Simulation summary

Calculations on the reaction 3 MoBr4(g) + 1/2 Si2Cl6(g) + 15/2 H2(g) → Mo3Si(s) + 12 HBr(g) + 3 HCl(g) with CCSD(T) with measured sublimation enthalpies and rev-vdW-DF2's formation energy of the solid yield a heat of reaction at 298 K (ΔH) of 0.27 eV.
With ωB97M-V//ωB97X-D3(BJ), we obtain for the gas-phase dissociative electron attachment e⁻ + SeEtF → SeEt + F⁻ (remark: not checked against measurements) a thermochemical threshold at 0 K of 0.15 eV.
Calculations on the reaction MnBr(CO)5(g) + e⁻ → MnBr(CO)4(g) + CO⁺(g) + 2e⁻ with ωB97M-V//ωB97X-D3(BJ) (remark: not checked against measurements) yield a thermochemical threshold at 0 K of 15.35 eV.
Calculations on gaseous GaCl2(OH2) (name: aquadichlorogallium) with binary-encounter-Bethe (BEB) theory on Hartree-Fock orbitals with an ωB97M-V threshold (remark: not checked against measurements) yield a total electron impact ionisation cross-section at 10 eV of 0.161 Å², a total electron impact ionisation cross-section at 12 eV of 0.383 Å², a total electron impact ionisation cross-section at 15 eV of 1.78 Å², a total electron impact ionisation cross-section at 20 eV of 4.36 Å², a total electron impact ionisation cross-section at 30 eV of 7.81 Å² and a total electron impact ionisation cross-section at 50 eV of 10.7 Å².
With one-shot HSE06 on r2SCAN+rVV10 orbitals and geometries, we obtain for a slab model of the monoclinic HfO2 (-111) surface (P21/c, free-standing, 5 cation layers) (F substituted for O at 2 F per O, 4 O replaced per 44 Å² on each face) (remark: not checked against measurements; the k-mesh can miss a band edge) a mean electron affinity χ of the two faces, referenced to the bulk conduction band minimum of 4.95 eV.
Calculations on H interstitial in amorphous In-Ga-Zn-O (In:Ga:Zn = 2:1:2) (161-atom model no. 6) with DD-PBE0 (remark: a learned potential made the glass; not checked against measurements) yield an E_c − E(+1/-1) between the ground-state sites of the two charge states (q = -1: hydride only) of -0.69 eV and an E_C − ε(+1/-1) with each charge state at its lowest-energy site of -0.13 eV.
With optB88-vdW//rev-vdW-DF2, we obtain for the reaction cyclo[CCCHCHCH]* → CHCHCCCH* on Co/Si-terminated CoSi(100) precovered with 16.2 Si per nm² (surface cell area 1.17 nm²) (remark: the same calculation in rev-vdW-DF2 missed its lab check on clean surfaces' barriers; the surface itself rearranges; the layer rearranges into a lower form than its reference; an adsorbed state may be short-lived; the barrier may be far too high, as the path may not begin at the reactant's lowest pose; the layer is metastable) a reverse activation barrier from the adsorbed product of 1.76 eV.
Calculations on the gas-phase dissociation GaCl(NMe3) → Ga(NMe3) + Cl with r2SCAN-D4//ωB97X-D3(BJ) (remark: not checked against measurements) yield a dissociation energy at 0 K of 4.83 eV.
Calculations on the reaction [C4H4N]* + MoCl5 → Cl* + [C4H4N]MoCl4 at a full inhibitor layer of pyrrole (bound by pyrrole + OH* → C4H4N* + H2O; 2.7 per nm²), less one molecule per cell, on non-crystalline Al2O3 with 7.2 surface OH groups per square nanometer (1.11 nm² supercell) with optB88-vdW//r2SCAN+rVV10 (remark: not checked against measurements; from a constrained structure, not a true saddle; one patch of a glass that a learned potential made; the slab has a lower form) yield a TS energy relative to separated reactants of -0.99 eV and an energy barrier with respect to the adsorbed state of 0.78 eV.
With ωB97M-V//r2SCAN+rVV10, we obtain for HNMe2 adsorbed on bare MgO(100) (non-dissociative adsorption, θ = 0.71 nm⁻²) an E_ads (negative for stable adsorption) of -0.86 eV.
Calculations on the aqueous oxidation of the Si-C bond of Si(OH)3-CH2SiH3 (a cluster model of SiC or SiCO) by H2O2 (explicit solvation by 3 extra waters, 1 molar etchant, oxidation in more than one elementary step) with ωB97M-V/SMD//B3LYP-D4 (remark: this method missed its lab check) yield an effective activation Gibbs energy at 25 °C (maximum rise above the lowest preceding minimum, reactants included) of 164.3 kJ/mol, a log10 of the pseudo-first-order Eyring rate constant per bond in s⁻¹ at 25 °C and 1 mol/L etchant of -16.0 and a common logarithm of the per-bond second-order rate constant k_2 in L mol⁻¹ s⁻¹ (Eyring theory, 25 °C, infinite dilution) of -16.0.
Calculations on the reaction SiF2I* → SiFI* + F* on Ni/Si-terminated NiSi(010) (axes b < a < c) with harmonic transition-state theory on rev-vdW-DF2 (remark: this method missed its lab check on barriers) yield a decadic logarithm of the forward rate coefficient in s⁻¹ at 200 °C of 8.6, a decadic logarithm of the forward rate coefficient in s⁻¹ at 300 °C of 9.3, a decadic logarithm of the forward rate coefficient in s⁻¹ at 400 °C of 9.8 and a log10 of the reverse rate constant in s⁻¹ at 300 °C, per site at unit coverages of 3.8.